1. Cu3Be2O5 (space group P4_2/mmc, tetragonal): a study of an altermagnet's splitting in HSE06 (with r2SCAN+U's k-mesh correction) (remark: from a coarse k-mesh) mean AM spin splitting at the HSE06 level 0.334 eV